At the r²SCAN+rVV10 level, the reaction InI3* → In vacancy + InI3(g) at a top In atom (originally bonded to 3 O and 3 F) on fluorinated bixbyite In<sub>2</sub>O<sub>3</sub>(111), F areal density 3.4 × 10¹⁴ cm⁻² (1.78 nm^2 surface supercell) (remark: not checked against measurements; a state may be metastable) shows an energy required for desorption of the etch product of 5.07 eV.

At the ωB97M-V/C-PCM//B3LYP-D4 level, the reaction CH<sub>3</sub>C(O)OOH + Si(OH)<sub>3</sub>(Si(SiH<sub>3</sub>)<sub>3</sub>) → CH<sub>3</sub>COOH + Si(OH)<sub>3</sub>(OSi(SiH<sub>3</sub>)<sub>3</sub>) in aqueous solution (in pure water, 1 M undissociated molecules, continuum solvation only) (remark: checked against only a few measurements) shows a reaction free energy at 25 °C of -510.8 kJ mol⁻¹.

According to r²SCAN+rVV10, a surface Rh atom (bonded to 9 Rh, and to I and Ti of the adsorbate; 0.1 Å above the adsorbate-free surface's top heavy atom; one of 3 alike) beside reacted TiI4 (split into I3Ti (on Rh) and I (on Rh)) on clean (111) surface of rhodium (coverage 1.01 × 10¹⁴ cm⁻²) (remark: other products may be lower) has a shortest Rh–Rh bond of 2.64 Å, a largest bonded Rh–Rh distance of 2.75 Å, a Rh(surface)-I(adsorbate) bond distance of 2.70 Å and a Rh(surface)-Ti(adsorbate) bond distance of 3.03 Å.

According to G0W0@ωB97X-D3(BJ)//ωB97X-D3(BJ), gaseous Ir(CO)(PF3) (name: carbonyl(trifluorophosphine)iridium) (remark: not checked against measurements) has a binding energy of the occupied level numbered 7 from the HOMO, degenerate sets counted once of 13.1 eV, a binding energy of the occupied level numbered 8 from the HOMO, degenerate sets counted once of 16.1 eV, a binding energy of the occupied level numbered 9 from the HOMO, degenerate sets counted once of 16.5 eV, a binding energy of the occupied level numbered 10 from the HOMO, degenerate sets counted once of 16.6 eV, a binding energy of the occupied level numbered 11 from the HOMO, degenerate sets counted once of 16.8 eV and a binding energy of the occupied level numbered 12 from the HOMO, degenerate sets counted once of 17.7 eV.

At the harmonic transition-state theory on RPBE//rev-vdW-DF2 level, the reaction RuCl2(CO)3* → RuCl2(CO)2* + CO* on Ru/Si-terminated CsCl-type RuSi(110) precovered with 6.2 CH3 per nm² (cell cross-section 0.97 nm^2) (remark: the surface itself rearranges; the layer rearranges into a higher form than its reference, and a lower one may exist; an adsorbed state may be short-lived; may be too fast, as any rise to the separated fragments isn't counted; the reactant is unbound in this method, so this means little) shows a log10 k<sub>fwd</sub> (s⁻¹) at 200 °C of 6.4, a log10 k<sub>fwd</sub> (s⁻¹) at 300 °C of 7.6 and a log10 k<sub>fwd</sub> (s⁻¹) at 400 °C of 8.4.

At the HSE06 on r²SCAN geometries level, an O atom (bonded to 1 In, 1 Ga and 1 Zn; 3.92 Å from the defect) at interstitial H (charge +1; as a hydroxyl; nearest metals Ga at 2.4 Å, Zn at 2.6 Å, In at 2.7 Å, Ga at 3.2 Å and Zn at 3.3 Å) in low-density a-InGaZnO<sub>4</sub> (ρ = 4.75 g/cm³) (remark: such values missed their lab check; a learned potential made the glass; includes a lasting rearrangement of the glass) shows a nuclear quadrupole coupling constant C_Q of ¹⁷O of 5.67 MHz.

At the r²SCAN ΔSCF on HSE06 geometries level, an O atom (bonded to 2 Al at 1.82 to 1.83 Å and 1 Ga at 1.95 Å; 2.5 Å from the defect's centre; 1.0 Å into the amorphous Al2O3 from the interface at the Ga face (0001) of Al0.25Ga0.75N) at an O vacancy (charge +1; spin moment 1 μB; 3.0 Å into the amorphous Al2O3 from the interface at the Ga face (0001) of Al0.25Ga0.75N) in a stack of Al<sub>2</sub>O<sub>3</sub>/Al<sub>0.25</sub>Ga<sub>0.75</sub>N(0001) interface (remark: atoms' shifts narrowly missed their lab check; one small model of the interface; the glass has partly ordered; the mean of any spin-split line) shows a defect-induced shift in the O 1s binding energy of the same atom of 0.48 eV.

According to TASK on r²SCAN geometries, GaP (F-43m) with a substitutional silicon concentration of 1.5×10²¹ cm⁻³ (6.25% of the phosphorus sublattice) (neutral dopants in a periodic supercell, undoped r2SCAN lattice parameters, without SOC) (remark: the same calculation in HSE06 missed its lab check) has a computed Δ(E<sub>C</sub> − E<sub>V</sub>) on doping for the host-like band edges of -0.221 eV.

At the r²SCAN on PBEsol geometries level, amorphous-phase Rh<sub>35</sub>Ti<sub>65</sub> (melt-and-quench method) (remark: a learned potential made the glass) shows a DOS(E<sub>F</sub>) of 1.0 states/(eV atom).

At the B3LYP-D4/C-PCM level, the second transition state in the aqueous oxidation of the Si-As bond of SiF3-AsH2 (a cluster model of arsenic-doped silicon) by peracetic acid (3 further explicit waters, etchant at 1 mol/L, multistep oxidation; at this point: As-O forms, Si-As breaks, O-O breaks and H transfer) shows a Si–As distance to the leaving group of 2.469 Å and a modulus of the imaginary frequency ω<sub>i</sub> of 453 cm^-1.

According to HSE06, a •N≡Ga3 dangling bond with an added F, near the interface of Si<sub>3</sub>N<sub>4</sub> on polar-face GaN (1.0 Å into the GaN from its (000-1) nitrogen-face interface with Si<sub>3</sub>N<sub>4</sub> (interface 2)) (remark: one site in one model; the passivant doesn't stay bonded at the defect; the defect moves or rebonds away from this site; its depth differs with its charge) has a net spin polarization N↑ − N↓ in charge state -2 of 0.00 μ_B, a shortest bond length of the F atom, to Si, charge state -2 of 1.632 Å and an IAO-based partial atomic charge on F at total charge -2 of -0.54 e.

According to r2SCAN, S segregated at the Σ5 (310)[001] symmetric tilt grain boundary in fcc Au (Au substitutional site, 0.7 Å off the boundary plane, 1 solute/0.54 nm²) (remark: this method missed its lab check) has an E<sub>seg</sub> relative to a substitutional site in bulk Au (negative if bound) of -0.59 eV.

According to RPBE on r²SCAN+rVV10 geometries, a shorted FeCAP made of (001)-oriented Pca21 Hf<sub>0.5</sub>Zr<sub>0.5</sub>O<sub>2</sub> and (111)-oriented, titanium-terminated TiN electrodes (8 cation planes thick, ordered alloy, rock-salt TiN strained to fit the film, abrupt single-domain model, polarization counted from cubic fluorite, with Ta in place of all the outermost cations and 1/2 O added for each outermost cation at its top interface) (remark: not checked against measurements) has a change in mean electron barrier of both interfaces on polarization reversal (P<sub>up</sub> − P<sub>down</sub>) of 0.18 eV and an energy difference between the two polarisation directions (upward minus downward) of -0.45 J/m².

According to RPBE//rev-vdW-DF2, *MoOCl<sub>4</sub> → *MoOCl<sub>3</sub> + *Cl on CO*-precovered Mo(321), 7.2 CO* nm⁻² (cell cross-section 1.11 nm^2) (remark: the layer rearranges into a higher form than its reference, and a lower one may exist) has a difference in gas-referenced transition-state energy between the covered and clean surfaces (covered − clean) of 2.82 eV.

At the PBEsol on r²SCAN geometries level, interstitial Nb in HfC (space group Fm-3m) (remark: not checked against measurements) shows a dissolution energy of Nb, referenced to bulk Nb of 9.96 eV.

At the optB88-vdW//rev-vdW-DF2 level, IrCl(CO)<sub>3</sub> adsorbed on the Ir(111) surface precovered with 5.8 × 10^14 CH<sub>3</sub>/cm² (cell cross-section 1.03 nm^2) (remark: the same calculation in rev-vdW-DF2 missed its lab check on clean surfaces; an adsorbed state may be short-lived; it may split as it lands) shows a coverage-induced change in adsorption energy from the clean surface (positive if weaker) of 1.06 eV.

According to LAK with a full core hole on r²SCAN geometries, an O atom (of a hydroxyl; neighbours In at 2.13 Å (which has 6 O), In at 2.16 Å (6 O); H at 0.992 Å; 0.99 Å from the defect) at interstitial H (charge +1; as a hydroxyl; nearest metals In at 2.6 Å, In at 2.7 Å, In at 3.0 Å, In at 3.1 Å and In at 3.1 Å) in amorphous InZnO_x (In/Zn = 2/1) (1 eV smearing, energy calibration from the experimental ZnO peak position) (remark: such values missed their lab check; a learned potential made the glass; includes a lasting rearrangement of the glass) has an O K-edge XANES onset energy at σ = 0.25 Mb of 532.87 eV, an O K-edge XAS centroid (528–548 eV) of 539.38 eV, an O K-edge XAS peak position (1st of 2 peaks) of 534.5 eV and a position of the 2nd of 2 oxygen K-edge absorption peaks of 538.9 eV.

At the HSE06 level, the C vacancy near the interface of a SiO<sub>2</sub> layer on 4H-SiC(1-100) (on the 4H-SiC side, 1.2 Å from interface 2, site with 4 Si nearest neighbors) (remark: one site in one model; a metastable level; the carrier is trapped on other atoms nearby; involves a charge that breaks a bond of the interface's own; this method missed its lab check) shows a Fermi level above the 4H-SiC VBM at which charge states -1 and -2 have equal formation energy of 2.62 eV, an ε(-1/-2) relative to the conduction band minimum of 4H-SiC, measured downward of 0.51 eV, a (-1/-2) charge transition level above the VBM of amorphous SiO<sub>2</sub> of 5.12 eV and an energy from the -1/-2 transition level up to the amorphous SiO<sub>2</sub> CBM of 2.35 eV.

At the HISS level, O interstitial near the amorphous HfO<sub>2</sub>/amorphous Al<sub>2</sub>O<sub>3</sub> interface (3.1 Å deep in the a-HfO<sub>2</sub> layer measured from interface 1, with bonds to 2 Hf and 1 O when charged +2, and to 3 Hf when charged -2) (remark: one site in one model; includes a wider rearrangement of the stack; the defect moves or rebonds away from this site; not converged with the cell's size; the same calculation in HSE06 missed its lab check) shows an effective correlation energy U_eff at charge state +1 of -0.39 eV, an effective correlation energy U_eff at charge state 0 of 1.45 eV and an effective correlation energy U_eff at charge state -1 of -0.89 eV.

At the detailed balance with unit sticking on rev-vdW-DF2 level, SiH<sub>3</sub>I adsorbed on the Co/Si-terminated CoSi<sub>2</sub>(110) surface (remark: this method missed its lab check on binding energies) shows a log10 of the desorption rate constant in s⁻¹ at 200 °C of 1.6, a log10 of the desorption rate constant in s⁻¹ at 300 °C of 4.2 and a log10 of the desorption rate constant in s⁻¹ at 400 °C of 5.9.

At the r2SCAN level, pentatungsten trisilicide (space group I4/mcm) (W<sub>5</sub>Si<sub>3</sub>-type phase, under pure shear stress on (110) along [1-11]) shows a Cauchy shear stress at 21% shear strain of 18.8 GPa, a Cauchy shear stress at 22.8% shear strain of 19.0 GPa and a Cauchy shear stress at 24.5% shear strain of 18.9 GPa.

According to ωB97X-D3(BJ), the gas-phase protolysis Ti(CH3O)I3 + CH3OH → Ti(CH3O)2I2 + HI has an interatomic distance R(Ti-O) of the newly created bond in the first product of 1.73 Å, a Mayer bond order of the new Ti-O bond in the first product of 1.13, a q<sub>Hirshfeld</sub>(Ti) in product 1 of 0.43 e, a new H–I bond length in the second product of 1.61 Å and a Mayer bond order between the newly bonded H and I atoms in the second product of 0.99.

At the r2SCAN level, the O<sub>P</sub>-Sn<sub>In</sub> complex in indium phosphide (charge 0, C3v symmetry, atom: the defect's O, with 3 In as neighbours) shows an Einstein frequency along the stiffest axis (all other atoms fixed) of 405 cm^-1, a ν̃_E (intermediate-stiffness axis, all other atoms fixed) of 405 cm^-1 and a single-atom vibrational frequency in the softest direction with all other atoms frozen of 190 cm^-1.

At the ωB97X-D3(BJ) level, the reactant complex of the gas-phase abstraction MoH2(EtCp)2 + CH3 → MoH2(cyclo[C(CHCH3)CHCHCHCH])(EtCp) + CH4 (multiplicity = 2) shows a d(C–H) for the bond broken by the reaction of 1.10 Å, a C-H MBO (bond broken on reaction) of 0.94, a C–H separation for the bond created by the reaction of 3.34 Å and a Mayer bond index of the C-H bond that the reaction creates of 0.00.